{"formula": "CaFe2Si2", "sg": "I4/mmm", "xc": "r2SCAN meta-GGA", "magnetization M [μB/atom]": 0.00}
{"formula": "strontium gallium nitride Sr₂GaN", "sg": "Cmcm", "xc": "HSE06 hybrid DFT", "magnetization M [μB/atom]": 0.00}
{"formula": "lead hafnium titanium oxide Pb₅Hf₃Ti₂O₁₅", "sg": "Cm", "xc": "r2SCAN meta-GGA", "magnetization M [μB/atom]": 0.00}
{"formula": "barium calcium antimonide Ba₂CaSb₂", "sg": "P2₁/c", "xc": "r2SCAN+rVV10", "magnetization M [μB/atom]": 0.00}
{"formula": "palladium selenite (PdSeO₃)", "sg": "C2/m", "xc": "r2SCAN+rVV10", "magnetization M [μB/atom]": 0.00}
{"formula": "KNa2P3O9", "sg": "P-1", "xc": "r2SCAN meta-GGA", "magnetization M [μB/atom]": 0.00}
{"formula": "barium monosilicide (BaSi)", "sg": "Cmcm", "xc": "r2SCAN meta-GGA", "magnetization M [μB/atom]": 0.00}
{"formula": "MnIr2", "sg": "I41/amd", "xc": "r2SCAN meta-GGA", "magnetization M [μB/atom]": 0.00}